[PBEsol] cubic LuH2, +0.75% biaxial strain in the (110) plane: lowest ω_opt(Γ) (< 0 if imaginary) = 971.9 cm-1
[PET-OMat-S (machine-learned potential)] TaCoAl4 (No. 166): lowest ω_opt(Γ) (< 0 if imaginary) = 135.0 cm-1
[PET-OMAD-S (machine-learned potential)] NiAs-type MoN (No. 194), -4.5% uniaxial strain along [1-100], other dimensions held: lowest ω_opt(Γ) (< 0 if imaginary) = 184.3 cm-1
[PBE] Ni2InSb (No. 225): lowest ω_opt(Γ) (< 0 if imaginary) = 83.98 cm-1
[GFN1-xTB (tight binding)] B2NP (R3m), +3% biaxial strain in the (0001) plane, other dimensions held: lowest ω_opt(Γ) (< 0 if imaginary) = 281.9 cm-1
[PET-OMat-S (machine-learned potential)] Li2TaPO6 (No. 148): lowest ω_opt(Γ) (< 0 if imaginary) = 142.6 cm-1
[MACE-MPA-0 (machine-learned potential)] ordered Sn0.125Si0.875 (No. 215), -0.5% biaxial strain in the (001) plane: lowest ω_opt(Γ) (< 0 if imaginary) = 104.4 cm-1
[PBE] ordered Mg0.75Zn0.25O (No. 215), -1.5% biaxial strain in the (001) plane: lowest ω_opt(Γ) (< 0 if imaginary) = 175.1 cm-1, relative permittivity εr (electronic contribution, averaged over directions) = 3.348, n_avg (long-wavelength limit, mean over directions) = 1.830, refractive index difference ne − no = -0.003
[PET-OMAD-S (machine-learned potential)] Sn3Al (P4/mmm): lowest ω_opt(Γ) (< 0 if imaginary) = 44.71 cm-1
[PET-OMAD-S (machine-learned potential)] CaCdO2 (No. 123): lowest ω_opt(Γ) (< 0 if imaginary) = 126.9 cm-1
[PBE] InGaSSe, sheet, +1.5% biaxial strain in its plane: lowest ω_opt(Γ) (< 0 if imaginary) = 50.64 cm-1
[vdW-DF-C09] B2 MgAg (Pm-3m), -0.75% biaxial strain in the (111) plane: lowest ω_opt(Γ) (< 0 if imaginary) = 224.5 cm-1
[PET-OMat-S (machine-learned potential)] ScTaV4 (No. 216): lowest ω_opt(Γ) (< 0 if imaginary) = 67.48 cm-1
[PBEsol] ordered Ga0.5Sc0.5N (No. 160), on the lattice of GaAlN2: lowest ω_opt(Γ) (< 0 if imaginary) = 82.32 cm-1
[MACE-MPA-0 (machine-learned potential)] Fe5Co3Ni2 (Cmmm) (remark: doubtful: it relaxed to a cell whose proportions differ from the given one's by over 8%): lowest ω_opt(Γ) (< 0 if imaginary) = 14.86 cm-1
[MACE-MPA-0 (machine-learned potential)] Ni6BC2 (P-62m): lowest ω_opt(Γ) (< 0 if imaginary) = -182.3 cm-1
[PBE] ZnGa2S2Se2 (No. 35): lowest ω_opt(Γ) (< 0 if imaginary) = 71.28 cm-1
[GFN1-xTB (tight binding)] ordered W0.5Mo0.5S2, ultrathin sheet, +6% uniaxial strain in its plane, at right angles to a shortest lattice vector, other dimensions held: lowest ω_opt(Γ) (< 0 if imaginary) = 109.5 cm-1
[PBEsol] GeTe, ultrathin sheet, +1% biaxial strain in its plane: lowest ω_opt(Γ) (< 0 if imaginary) = 55.58 cm-1
[PBE] zinc-blende AlN, -0.8% biaxial strain in the (001) plane: lowest ω_opt(Γ) (< 0 if imaginary) = 640.0 cm-1, relative permittivity εr (electronic contribution, averaged over directions) = 4.646 [observed: unstrained AlN (zinc blende, F-43m): electronic permittivity = 4.2]
[PBE+U] NiAs-type MnSe: lowest ω_opt(Γ) (< 0 if imaginary) = 93.02 cm-1
[PBE] trigonal Te (P3221): lowest ω_opt(Γ) (< 0 if imaginary) = 79.89 cm-1
[PBEsol] ordered Cd0.5Mg0.5Se (No. 156): lowest ω_opt(Γ) (< 0 if imaginary) = 42.19 cm-1
[LDA] t-ZrO2, at 1.5 GPa: lowest ω_opt(Γ) (< 0 if imaginary) = 145.7 cm-1, relative permittivity εr (electronic contribution, averaged over directions) = 5.605, n_avg (long-wavelength limit, mean over directions) = 2.367, refractive index difference ne − no = -0.104 [observed: ZrO2 (baddeleyite, P21/c) at ambient pressure: size of the birefringence = 0.07 (single crystal, at 589 nm); ZrO2 (tetragonal, P42/nmc): refractive index = 2.05 (film, visible region, approximate); ZrO2 (tetragonal, P42/nmc) at ambient pressure: electronic permittivity = 4.9 (average over directions)]